At the PBEsol level, a nanosheet of diantimony trisulfide (Sb2S3) (+1% biaxial strain in its plane) shows a CBM depth below vacuum of 5.3 eV. At the HSE06@PBE level, a nanosheet of germanium(II) sulfide (GeS) (+1.5% biaxial strain in its plane) (remark: doubtful: the step to a band edge, which was taken from another method's bands, may not hold here) shows a CBM depth below vacuum of 3.0 eV. At the HSE06@PBE level, a nanosheet of MoSTe (-2% biaxial strain in its plane) (remark: doubtful) shows a CBM depth below vacuum of 3.0 eV. At the PBEsol level, a nanosheet of ordered GeS0.5Se0.5 (+2% biaxial strain in its plane) shows a CBM depth below vacuum of 3.5 eV. At the r²SCAN level, a nanosheet of SnSb2Te4 shows a CBM depth below vacuum of 4.1 eV. According to PBEsol, a sheet of BiSb3Se6 (+1.5% biaxial strain in its plane) has a CBM depth below vacuum of 5.2 eV. At the PBE level, a nanosheet of zirconium disulphide (ZrS2) (+3% biaxial strain in its plane) shows a CBM depth below vacuum of 5.9 eV. According to PW91, a nanosheet of germanium monophosphide (GeP) has a CBM depth below vacuum of 3.9 eV. According to HSE06@PBE, a sheet of Bi2Te3 has a CBM depth below vacuum of 4.2 eV. At the PBE level, a sheet of LaYGeI2 (-0.75% biaxial strain in its plane) (remark: doubtful) shows a CBM depth below vacuum of 4.5 eV. According to HSE06@PBE, a nanosheet of ordered W0.5Mo0.5S2 (-1.5% biaxial strain in its plane) has a CBM depth below vacuum of 3.5 eV. At the PBE level, a sheet of Zr4Se4TeS3 (remark: doubtful) shows a CBM depth below vacuum of 5.2 eV.